compound, symmetry, system, functional, remark, result
Si₂₇C₁₈O₄₅H₅₄ supercell representing low-k OSG (SiCOH) with 2 terminal methyls per 3 Si, -, "one Ar atom, bottleneck of one cell, d(center–nearest atom) = 1.54 Å in the unperturbed host, guest–host d_min = 2.60 Å for Ar···H", rev-vdW-DF2 on r2SCAN+rVV10 geometries, not checked against measurements; the glass is a bond-switching model, "gas permeation barrier, taken as the maximum insertion energy along the easiest path through the glass with respect to the free gas 0.35 eV; bottleneck energy of the easiest diffusion path through the glass, relative to the most stable site 0.58 eV"
single Rh adatom on bare wurtzite ZnO(10-10), -, -, DFT (PBEsol), the same calculation in r2SCAN+rVV10 missed its lab check on barriers, lowest hopping diffusion barrier 0.387 eV; hopping diffusion barrier along the second easiest direction 0.979 eV
"zb-GaN:Mg,Hf with Mg on 12.5% and Hf on 12.5% of cation sites", -, "fully relaxed, single Ga₃₆Mg₆Hf₆N₄₈ SQS", r2SCAN+rVV10, the same calculation in HSE06 missed its lab check, computed bandgap energy (counting any defect levels) 2.12 eV
OH-terminated amorphous Ta₂O₅ (4.7 OH nm⁻²), -, "trimethoxy(propyl)silane adsorbed, 1.27 nm² of surface per supercell", transition-state theory on r2SCAN+rVV10, not checked against measurements; one patch of a glass that a learned potential made; the slab has a lower form, "Arrhenius Ea for molecular desorption at 250 °C 1.50 eV; lg(A/s⁻¹) for desorption of the undissociated molecule, T = 250 °C 21.6; log10(k_des/s⁻¹) for molecular desorption at 150 °C 3.7; log10(k_des/s⁻¹) for molecular desorption at 250 °C 7.1; log10(k_des/s⁻¹) for molecular desorption at 350 °C 9.4; log10(k_des/s⁻¹) for molecular desorption at 450 °C 11.1"
a-In–Ga–Zn–O with cation ratio In:Ga:Zn = 2:2:1, -, "Ga atom (neighbours O at 1.86, 1.88 and 1.90 Å; H at 1.58 Å; nearest metal Zn at 3.08 Å; 1.58 Å from the defect) at interstitial H (charge -1; as H on metal; nearest metals Ga at 1.6 Å, In at 2.5 Å, Zn at 3.3 Å, Zn at 3.3 Å and In at 3.3 Å)", HSE06 ΔSCF on r2SCAN geometries, "not checked against measurements; a learned potential made the glass; usually not the lowest form at this charge; without the cell's charged background, about 0.2 eV higher per unit of positive charge", Ga 2p binding energy relative to the average for gallium in the defect-free film -0.42 eV
Cu, Fm3̄m, "Ti–Ti solute pair (both atoms on Cu lattice sites), 108-site supercell, 2.71 Å apart, on lattice sites 2.53 Å apart, sharing 4 host neighbours, parallel moments", PBEsol on rescaled r2SCAN geometries, "the same calculation in r2SCAN missed its lab check on indium's pairs in Cu and Ag; the interaction reaches far, so further shells and periodic images may matter", "E_bind (> 0 attractive, < 0 repulsive) -0.144 eV"
"OH- and NH-terminated β-Si₃N₄(0001) (6.0 OH/nm², 6.0 NH/nm²)", -, "reaction OH* + aniline → NHPh* + H2O, lateral cell area 1.50 nm², under 10 Pa of gas", transition-state theory on ωB97M-V//r2SCAN+rVV10, r2SCAN+rVV10 missed its lab check on sticking probabilities; the slab has a lower form, "log10 of the net rate per site in s⁻¹ at 150 °C, ignoring competing reactions -23.4; log10 of the net rate per site in s⁻¹ at 250 °C, ignoring competing reactions -19.2; log10 of the net rate per site in s⁻¹ at 350 °C, ignoring competing reactions -16.3; log10 of the net rate per site in s⁻¹ at 450 °C, ignoring competing reactions -14.2"
"*MoBr₃ → *MoBr₂ + *Br on t-MoSi₂(112) (tetragonal phase, Si-terminated)", -, -, rev-vdW-DF2, this method missed its lab check, reaction barrier measured from the adsorbed reactant 0.08 eV